DFT results

Zn3BeSe4 (P-43m), Ni on Zn's site | r²SCAN with HSE06 band edges | zero-phonon line (ZPL) for hole capture at q = -1 1.88 eV | relaxation energy for hole capture in charge state -1 0.25 eV | mean phonon energy of the q → q + 1 hole-capture transition with q = -1 31 meV | lower limit of the Huang-Rhys parameter for hole capture at q = -1 8.1 | classical barrier ΔEb for non-radiative hole capture in the -1 charge state 2.65 eV | peak emission energy Eem for hole capture at charge -1 (if radiative) 1.63 eV
Y3Pd5 (Cmcm), (001) surface, ending in Pd over 2 Y and, on the other side, ending in YPd3 over Pd | r2SCAN | surface energy γ̄ (mean of top and bottom surfaces) 1.25 J/m^2 | tensile surface stress averaged over both faces and all in-plane directions 1.5 N/m
CaB5O8(OH)·H2O (P2_1/c, monoclinic) | HSE06 | theoretical single-layer band gap 7.30 eV
BeGeN2 (Pna21), interstitial N, in equilibrium with the phases into which the crystal would decompose | r²SCAN with HSE06 band edges | formation energy E_f of the defect with charge -3 for a Fermi level at the top of the valence band 18.44 eV